Calculated properties

the reaction H2O* → OH* + H* on Mo(110) precovered with 4.5 N(CH3)2 per nm², 1.12 nm² cell
functional: rev-vdW-DF2
remark: this method missed its lab check on clean surfaces' barriers; the layer rearranges into a higher form than its reference, and a lower one may exist
activation barrier from the adsorbed reactant: 0.38 eV
reverse activation barrier from the separately adsorbed products: 1.87 eV

reaction Ni(dmap)2* → Ni(CH3N(CH3)CH2C(CH3)O)(dmap)* + H* on Ni/Si-terminated NiSi(111) precovered with 7.8 Ni per nm², 1.54 nm² cell, dmap: 1-dimethylamino-2-propoxide
functional: optB88-vdW//rev-vdW-DF2
remark: the same calculation in rev-vdW-DF2 missed its lab check on clean surfaces' barriers; the barrier may be too high, as the path starts above the reactants' lowest state
activation barrier from the adsorbed reactant: 1.31 eV
energy of the transition state relative to the gas-phase reactant: -2.16 eV